First-principles data

Crystal, Symmetry, System, Method, Remark, Quadrupole coupling eQVzz/h of ¹¹⁵In [MHz], Field-gradient asymmetry η
bixbyite indium(III) oxide, "Ia-3, No. 206", "(Mg(In)–Zn(In)) defect complex, charge -1, spin 1/2, on the In site with 6 O at a mean 2.18 Å and the In site with 6 O at a mean 2.19 Å, about C1 symmetry, nucleus: In with 6 O at 2.13 to 2.25 Å, 4.8 Å from the atom with the most spin", HSE06, "this charge is never the stable one; the sign means little, as η is near 1", 103, 0.91